Calculated properties

According to r2SCAN+rVV10, the pristine monoclinic HfO2(-111) slab after swapping 10.7 O atoms per nm² for 2 F atoms each (1.31 nm² cell) (remark: a rebuilt layer, which a real surface needn't reach) has a ΔE_vac vs. the unmodified surface (referenced to the potential deep in the slab) of 2.04 eV.